Computed values

DFT (PBEsol) predicts that a cluster of 4 ruthenium atoms on the (101) face of α-cristobalite SiO2 bearing 4.9 silicon-bound CH3 groups per square nanometer (lowest form found, unreacted with the surface) (remark: the same calculation in r2SCAN+rVV10 missed its lab check; rests on an intact structure that is metastable against reacting with the surface) has a −E_form per atom of the adsorbed cluster, relative to isolated adatoms (positive = stable) of 2.32 eV, a detachment energy of one atom to an isolated adatom of 4.00 eV, an E_form per atom (vs. bulk metal) of 3.87 eV, an average energy per atom needed to remove all atoms of the cluster from the surface to vacuum as free atoms of 3.90 eV and a splitting energy into 2-atom + 2-atom adsorbed clusters of 5.56 eV.
r2SCAN with spin–orbit coupling + Boltzmann transport with a constant mean free path gives HfCo3B2 (P6/mmm) (r2SCAN structure) (remark: the same calculation in r2SCAN missed its lab check; the lattice has imaginary phonons at 295 K in one or more functionals; so anisotropic that a polycrystal's value can lie far from the mean) a single-band carrier concentration at 295 K from the absolute value of the mean RH of 7.91 ×10²² cm⁻³ and a μH(295 K) per nm of mean free path of 0.659 cm2/V·s.
DFT (r2SCAN) gives an O atom (bonded to 4 Zn; 3.15 Å from the defect) at an O vacancy holding one H (charge -1; as H on metal; the missing O was bonded to 1 Ga and 2 Zn; nearest metals Zn at 1.8 Å, Zn at 2.1 Å, Zn at 2.7 Å, Zn at 2.7 Å and Ga at 2.9 Å) in amorphous Ga-Zn oxide (Ga:Zn = 1:5) (remark: such values missed their lab check; a learned potential made the glass; metals trap two of the electrons, and in HSE06 such forms are almost never as stable as charge +1; the sign means little, as η is near 1) an electric quadrupole coupling constant C_Q of the O-17 nucleus of -1.77 MHz and an electric field gradient asymmetry parameter of 0.99.
r2SCAN-D4/SMD//B3LYP-D4 with 12 explicit outer waters predicts that the reaction [WOF6]²⁻ + HF ⇌ [WF7(OH)]²⁻ in aqueous solution (remark: not checked against measurements, and ωB97M-V/SMD's mean absolute error on binding constants is 1.8 log units) has a decadic logarithm of Keq at 25 °C of -13.1.
r2SCAN+rVV10//rev-vdW-DF2 gives AlF* on Ir(211) (1.09 nm² cell) (remark: not checked against measurements; lies above a mixture of thinner and denser layers in rev-vdW-DF2) an average chemisorption or physisorption energy per adsorbate at 3.7 per nm², negative if bound of -4.79 eV, an average chemisorption or physisorption energy per adsorbate at 7.3 per nm², negative if bound of -4.73 eV and an average chemisorption or physisorption energy per adsorbate at 9.1 per nm², negative if bound of -4.60 eV.
PBEsol + Landauer transport gives H at the (10-13)[1-210] symmetric tilt grain boundary in hcp Ru (interstitial, 2.25 solute atoms per nm²) (remark: the same calculation in r2SCAN missed its lab check on pure metals' clean boundaries; may not be converged) a ΔRA relative to the clean boundary of 0.012 fΩ m², an ASR (area-specific resistance) of 0.332 fΩ m², a mean electron reflectance of 36.7 % and a conductance per area from the Landauer formula of 1.106 ×10¹⁵ S/m².
DFT (r2SCAN) predicts that interfacial Sn in the Rh(111)/SiO2(0001) coincidence interface (crystalline SiO2, α-quartz structure, O-terminated) (one solute atom per 0.81 nm², matched at 13:4 surface cells, rotated by 13.9°, SiO2 strained by -1.5% and -1.5%) (remark: not checked against measurements; an idealized interface, with no sites tried inside the SiO2; the host has moments that may be an artifact; the fracture surfaces are metastable; the bare oxygen-rich face may have a lower form) has a ΔE_seg (free surface) for a solute moving from a bulk Rh substitutional site onto the Rh fracture surface, negative if bound of -2.11 eV.
r2SCAN on r2SCAN+rVV10 geometries gives an N atom (bonded to 2 C and Si, and to Al of the surface; one of 2 alike) of intact adsorbed SiH2(NEt2)2 on bare α-Al2O3(0001) (coverage 0.73 per nm²) (remark: partly dissociated, with a bond stretched by over 18%) a ground-state Bader charge of N of -1.55 e, a final-state Bader charge of N, including the core-hole charge of -1.34 e, a screening electrons gained by the adsorbate with the core hole (Bader count, which overstates charge transfer) of 0.14 and a range of initial-state N 1s core-level shifts among like atoms (max − min) of 0.15 eV.
DFT (r2SCAN) predicts that interstitial H at the Σ9(221)[1-10] STGB in CsCl-type RuAl (1.25 solute atoms per nm²) (remark: not checked against measurements) has an E_seg (best site, relative to the matching site in bulk RuAl, negative if bound) of -0.44 eV.
PBE0-D3(BJ)//ωB97X-D3(BJ) gives the product complex of the gas-phase protolysis Ir(acac)3 + HCl → Ir(acac)2Cl + Hacac (singlet; Hacac: acetylacetone (enol), acac: acetylacetonate) (remark: not checked against measurements) an enthalpy change from the free reactants at 298 K of -32.9 kJ/mol.
ωB97X-D3(BJ) gives gaseous ScH(vinyl)2⁻ (doublet, rearranged, anion of: hydridodivinylscandium) a minimum Sc-H distance of 1.960 Å and a minimum Sc-C distance of 2.271 Å.
r2SCAN on r2SCAN+rVV10 geometries predicts that one Kr atom in a-HfSiO4 (at one cell's lowest site, centred 2.77 Å from the nearest atom of the undisturbed glass, closest contact Kr to O 2.85 Å) (remark: not checked against measurements; a learned potential made the glass) has a solution energy (relative to the free gas, negative if bound) of 0.46 eV.